DFT results

crystal & space group & case & functional & remark & result \\
\hline
Cs2O3S & P-3m1 & - & DFT (PBEsol) & - & hole mass (harmonic mean over directions) 2.146 m_e; shear modulus (Hill average) 7.82 GPa; Young's modulus (Hill average) 21.19 GPa; Poisson's ratio (Hill average) 0.355; longitudinal speed of sound in a polycrystal 2.894 km/s \\
MgCdTe2 & R3m & - & DFT (PBEsol) & - & hole mass (harmonic mean over directions) 0.259 m_e \\
C8H10N14O4 & P-1 & +2% biaxial strain in the (001) plane, other dimensions held & r2SCAN+D4 & - & hole mass (harmonic mean over directions) 2.119 m_e \\
SrMgO4 & C2 & +1% biaxial strain in the (100) plane & WC & - & hole mass (harmonic mean over directions) 1.832 m_e \\
Y3TaO7 (yttrium tantalum oxide) & Cmcm & -2% biaxial strain in the (010) plane & DFT (PBEsol) & - & hole mass (harmonic mean over directions) 1.768 m_e; energy relative to the unstrained cell 11.44 meV/atom; mean in-plane stress, positive in tension -6.967 GPa \\
BaNb2O6 & Pmma & +1.6% biaxial strain in the (010) plane & DFT (PBEsol) & doubtful & hole mass (harmonic mean over directions) 2.051 m_e \\
C6H2B2Cl2O4 & P-1 & at 1 GPa & r2SCAN+D3(BJ) & doubtful & hole mass (harmonic mean over directions) 1.661 m_e \\
Na2Li2MgZnTe4 & Cm & +3.6% uniaxial strain along [010] & DFT (r2SCAN) & - & hole mass (harmonic mean over directions) 0.587 m_e; energy relative to the unstrained cell 4.695 meV/atom; uniaxial stress, positive in tension 1.518 GPa \\
ordered Mo0.25W0.75S1.75Te0.25 & P3m1 & - & SCAN+rVV10 & - & hole mass (harmonic mean over directions) 1.440 m_e \\
C12H12N2Se2 & P-1 & at 3 GPa & rVV10 & doubtful & hole mass (harmonic mean over directions) 1.452 m_e \\
O6SrTeZr & P312 & at 6 GPa & HLE17 & doubtful & hole mass (harmonic mean over directions) 6.323 m_e \\
C6H6BrN & P21/m & at 1.5 GPa & r2SCAN+D3(BJ) & doubtful & hole mass (harmonic mean over directions) 3.689 m_e \\